Computed values

crystal  space group  method  energy of formation [eV per atom]
Pd₂Pt₂GeSi  P6̄m2  DFT-PBE  -0.32
GaSbBr  P3̄m1  PBE+D3(BJ)  -0.18